DFT results

gas-phase dissociative electron attachment e⁻ + SnCl2(OiPr) → SnCl2 + OiPr⁻
functional: PBE0-D3(BJ)//ωB97X-D3(BJ)
remark: not checked against measurements
thermodynamic threshold (T = 0 K): -0.28 eV

gas-phase dissociative ionization e⁻ + SnCl2(NEtMe) → SnCl2⁺ + NEtMe + 2 e⁻
functional: PBE0-D3(BJ)//ωB97X-D3(BJ)
remark: not checked against measurements
thermodynamic threshold (T = 0 K): 10.89 eV

the gas-phase dissociative ionization e⁻ + GeMe(NH2)2 → Ge(NH2)2⁺ + CH3 + 2 e⁻
functional: ωB97M-V//ωB97X-D3(BJ)
remark: not checked against measurements
thermodynamic threshold (T = 0 K): 9.66 eV

the gas-phase dissociative electron attachment e⁻ + HfH2F2 → HfH2F + F⁻
functional: PBE0-D3(BJ)//ωB97X-D3(BJ)
remark: not checked against measurements; a structure keeps a stray imaginary mode
thermodynamic threshold (T = 0 K): 3.88 eV

gas-phase dissociative ionization e⁻ + YH(OMe)2 → YH(OMe)⁺ + OCH3 + 2 e⁻
functional: B2GP-PLYP-D3(BJ)//ωB97X-D3(BJ)
remark: not checked against measurements
thermodynamic threshold (T = 0 K): 10.69 eV

dissociative electron attachment to gas-phase RhOI₂ yielding O⁻ and RhI₂
functional: CCSD(T)//ωB97X-D3(BJ)
remark: not checked against measurements; some of this molecule's thresholds have a large triples correction; a ground state's spin is unsure
thermodynamic threshold (T = 0 K): 2.51 eV

gas-phase dissociative ionization e⁻ + GaH2(NEtMe) → GaH(NEtMe) + H⁺ + 2 e⁻
functional: ωB97M-V//ωB97X-D3(BJ)
remark: not checked against measurements
thermodynamic threshold (T = 0 K): 16.93 eV

the gas-phase dissociative ionization e⁻ + Si(NMe2)(OH) → Si(OH) + NMe2⁺ + 2 e⁻
functional: CCSD(T)//ωB97X-D3(BJ)
remark: not checked against measurements; a ground state's spin is unsure; the ion is taken intact, though it has a lower isomer
thermodynamic threshold (T = 0 K): 13.00 eV

gas-phase dissociative ionization e⁻ + AlH2(NHMe) → AlH2 + NHMe⁺ (rearranged) + 2 e⁻
functional: ωB97M-V//ωB97X-D3(BJ)
remark: not checked against measurements
thermodynamic threshold (T = 0 K): 10.33 eV

H⁻ formation from gaseous GeH₄ by electron-induced ion-pair dissociation, leaving GeH₃⁺
functional: ωB97M-V//ωB97X-D3(BJ)
remark: not checked against measurements
thermodynamic threshold (T = 0 K): 10.69 eV

gas-phase dissociative ionization e⁻ + Te(SMe)2 → Te(SMe) + SMe⁺ + 2 e⁻
functional: B2GP-PLYP-D3(BJ)//ωB97X-D3(BJ)
remark: not checked against measurements
thermodynamic threshold (T = 0 K): 11.24 eV

gas-phase dissociative ionization e⁻ + PhPO3H2 → C6H6O3P⁺ (SMILES [O]P(=O)(O)c1ccccc1) + H + 2 e⁻, parent molecule: phenylphosphonic acid
functional: PBE0-D3(BJ)//ωB97X-D3(BJ)
remark: not checked against measurements; a ground state's spin is unsure
thermodynamic threshold (T = 0 K): 14.22 eV

the gas-phase ion-pair formation e⁻ + dmap → (CH3)2NCH2CHO⁺ + CH3⁻ + e⁻, parent molecule: 1-dimethylamino-2-propoxyl radical
functional: r²SCAN-D4//ωB97X-D3(BJ)
remark: not checked against measurements
thermodynamic threshold (T = 0 K): 8.27 eV

the gas-phase dissociative electron attachment e⁻ + Ti(NMe2)(OH) → Ti(NMe2)⁻ + OH
functional: CCSD(T)//ωB97X-D3(BJ)
remark: not checked against measurements
thermodynamic threshold (T = 0 K): 4.58 eV

gas-phase dissociative electron attachment e⁻ + TiF4(PMe3) → TiF3(PMe3) + F⁻
functional: ωB97M-V//ωB97X-D3(BJ)
remark: not checked against measurements
thermodynamic threshold (T = 0 K): 1.85 eV

the gas-phase dissociative ionization e⁻ + Nb(O)H → NbH + O⁺ + 2 e⁻
functional: PBE0-D3(BJ)//ωB97X-D3(BJ)
remark: not checked against measurements
thermodynamic threshold (T = 0 K): 21.19 eV

the gas-phase dissociative ionization e⁻ + GeH2(OMe)2 → GeH2(OMe) + OCH3⁺ (rearranged) + 2 e⁻
functional: B2GP-PLYP-D3(BJ)//ωB97X-D3(BJ)
remark: not checked against measurements
thermodynamic threshold (T = 0 K): 11.11 eV

gas-phase dissociative electron attachment e⁻ + AcOnBu → CH3CH2CH2CH2O⁻ + CH3CO, parent molecule: butyl acetate
functional: PBE0-D3(BJ)//ωB97X-D3(BJ)
remark: not checked against measurements
thermodynamic threshold (T = 0 K): 2.53 eV

the gas-phase dissociative ionization e⁻ + BeMe2 → BeMe⁺ + CH3 + 2 e⁻
functional: r²SCAN-D4//ωB97X-D3(BJ)
remark: not checked against measurements
thermodynamic threshold (T = 0 K): 11.61 eV

electron-capture-induced dissociation of vapor-phase Si(NCO) into NCO and Si⁻
functional: PBE0-D3(BJ)//ωB97X-D3(BJ)
remark: not checked against measurements
thermodynamic threshold (T = 0 K): 3.26 eV

dissociative electron attachment to gas-phase C₂F₅I yielding I⁻ and C₂F₅, parent molecule: pentafluoroiodoethane
functional: B2GP-PLYP-D3(BJ)//ωB97X-D3(BJ)
remark: not checked against measurements
thermodynamic threshold (T = 0 K): -0.78 eV

reaction SO₂F(g) + e⁻ → SO₂⁻(g) + F(g)
functional: CCSD(T)//ωB97X-D3(BJ)
remark: not checked against measurements
thermodynamic threshold (T = 0 K): 0.60 eV

dissociative electron attachment to gas-phase MoOF₂ yielding O⁻ and MoF₂
functional: CCSD(T)//ωB97X-D3(BJ)
remark: not checked against measurements; some of this molecule's thresholds have a large triples correction
thermodynamic threshold (T = 0 K): 5.48 eV

the gas-phase dissociative ionization e⁻ + CdMe → Cd + CH3⁺ + 2 e⁻
functional: ωB97M-V//ωB97X-D3(BJ)
remark: not checked against measurements
thermodynamic threshold (T = 0 K): 10.20 eV